- ferroelectric orthorhombic (Pca2_1) Hf0.25Zr0.75O2 with 1.56% uncompensated oxygen vacancies (per O site), stress-free, one quasi-random Zr24Hf8O63 cell: r2SCAN+rVV10 (remark: not checked against measurements) lattice constant a 5.260 Å, unit-cell parameter b 5.051 Å, c-axis lattice parameter 5.064 Å